Computed values

Crystal  Symmetry  Case  Theory  Remark  Result
B2 nickel monoaluminide  -  at the lattice parameters of RuAl  RPBE  -  net spin moment 0.00 μB per atom
trigonal ScVBr6  P-31m, no. 162  -  rVV10  -  density of states N(E) averaged over approximately EF ± 0.2 eV 0.732 states/eV per atom; spin polarization near the Fermi level 100 %; largest single-site spin moment (m_max) 1.823 Bohr magnetons
hexagonal AgYO2  P63/mmc, no. 194  under biaxial strain of -1% in the (11-20) plane  DFT-PBE  -  computed E_gap 2.65 eV
trigonal WMo2ReS8  P3m1, no. 156  under biaxial strain of +0.75% in the (0001) plane  PBE+D3(BJ)  -  computed E_gap 0.00 eV
GaLuO3  R32  -  r²SCANh  -  computed E_gap 4.33 eV
monoclinic Hf2Sn2Se3S5  Cm, no. 8  [010], [100] shear strain component = +1.5%  DFT (LDA)  -  computed E_gap 0.00 eV
Ca2Cu3O4Cl2  I4/mmm  -  SevenNet-0 (machine-learned potential)  without LO-TO splitting  maximum zone-center phonon frequency (no LO-TO splitting) 589 cm^-1
tetragonal MgTaNbO6  P-421m, no. 113  under biaxial strain of -1.5% in the (100) plane  SevenNet-l3i5+D3(BJ) (machine-learned potential)  -  volume per atom 11.5 Å3/atom